First-principles data

[HSE] Ag2CuAsO4 (P1, No. 1), (112) surface, terminated by a half-occupied layer of O over O, O and O, from the bulk band edges: EA = 5.15 eV
[r²SCAN] Na2Si2O5 (P21/c, No. 14), (10-2) surface, terminated by Na over 2 O, from the bulk band edges: EA = 1.45 eV
[r²SCAN+rVV10] Ag2AsPSe4 (P1), (1-10) surface, ending in Se over P, Se and Ag, from the bulk band edges: EA = 4.74 eV
[r²SCAN] orthorhombic CaTiO3, (100) surface, terminated by 2 O over Ca, from the bulk band edges: EA = 4.01 eV
[HSE] CoAs2O6 (P-31m), (10-11) surface, ending in half a plane of Co over O, from the bulk band edges: EA = 4.81 eV
[r²SCAN+rVV10] PdSiS3 (C2/m, No. 12), (001) surface, terminated by S over Si, from the bulk band edges: EA = 4.85 eV
[r²SCAN] BaSr3Zr4O12 (Pm), (010) surface, ending in BaSrO2 over O, from the bulk band edges: EA = -0.05 eV
[HSE] RbTbSe2 (R-3m, No. 166), (0001) surface, terminated by a half-occupied layer of Rb over Se, from the bulk band edges (remark: The ionisation energy lies outside the usual range, so it may be wrong; 4f levels left out): EA = -0.62 eV
[r²SCAN] Ba2LaFe3O9 (P-3m1), (10-11) surface, ending in half a plane of FeO2 over BaO, from the bulk band edges: EA = 4.12 eV
[HSE] zincochromite (ZnCr2O4), (110) surface, terminated by a half-occupied layer of O over a half-occupied layer of Cr, a half-occupied layer of O and ZnCrO2, from the bulk band edges: EA = 2.42 eV
[HSE] MgSeO3·2H2O (P21/c, No. 14), (010) surface, terminated by H (out of OH) over H, O (out of MgSeOH), O, O, MgSeH (out of MgSeOH), O, O (out of OH) and H, from the bulk band edges: EA = 1.60 eV
[r²SCAN] hcp YH3 (P63cm, No. 185), (11-20) surface, terminated by a half-occupied layer of H over 3 H, from the bulk band edges: EA = 4.35 eV
[HSE] Cu2InGaTe2Se2 (C2, No. 5), (20-1) surface, terminated by CuInSe2 over Te, from the bulk band edges: EA = 4.29 eV
[HSE] Pr(HPO3)(H2PO2)·2H2O (P212121, No. 19), (001) surface, terminated by H over H and H, from the bulk band edges (remark: 4f levels left out): EA = 0.13 eV
[r²SCAN+rVV10] Ba2La2Se5 (Cmce, No. 64), (201) surface, terminated by La over BaSe2, from the bulk band edges: EA = 2.51 eV
[HSE] Sc2(CN2)3 (R-3c, No. 167), (01-12) surface, terminated by N over C, from the bulk band edges: EA = 2.84 eV